Calculated properties

Q: What does SevenNet-0 (machine-learned potential) give for hexagonal KLaSe2 (space group P6_3/mmc, no. 194)?
A: The volume per atom is 33.0 Å3/atom.

Task: estimate the DFT (PBEsol) result for cubic MgK2ZnH6 (space group Fm-3m, no. 225).
Answer: Poisson's ratio from the Hill-averaged bulk and shear moduli 0.184, longitudinal sound speed in the polycrystalline material 5.965 km s⁻¹, speed of sound (shear waves, polycrystal) 3.710 km s⁻¹ and elastic Debye temperature θD 536.2 K